Simulation summary

At the HSE level, SrCu2GaSn (Imm2) shows a DOS within ~0.2 eV of EF of 0.406 states/eV per atom.
According to LDA, CaAl2SiSn (P3m1) has a DOS within ~0.2 eV of EF of 0.204 states/eV per atom.
At the r²SCAN level, AlNbO4 (I-4m2) shows an orientationally averaged effective hole mass (harmonic average) of 2.850 m0.
According to rMS-RPBEl, FeNi2Te4 (C2/m) (+3% biaxial strain in the (001) plane) has a DOS within ~0.2 eV of EF of 0.700 states/eV per atom.
According to PET-OMat-S (machine-learned potential), LaAg4Zn2 (I4/mmm) (remark: without LO-TO splitting) has a highest-frequency Γ mode without LO–TO splitting of 174 cm⁻¹.
At the GW (G0W0@HSE06) level, InGaSTe2 (Cc) ((001) biaxial strain, ε = -1.5%) shows a computed minimum vertical band gap of 2.464 eV.
At the r²SCAN level, Pt4TiGa3Ge4 (P-43m) shows a minimum optical phonon frequency ω_min at the Γ point (imaginary modes negative) of 80.20 cm⁻¹.
At the HSE level, BaPtS6 (P-1) (remark: doubtful) shows a CBM effective mass of 0.86 m0.